Computed values

With PET-OMat-S (machine-learned potential), we obtain for SnSi5 (space group Imm2) (on the lattice of GeSi5) a shear modulus (Hill average) of 48.47 GPa and a Young's modulus (Hill average) of 125.8 GPa.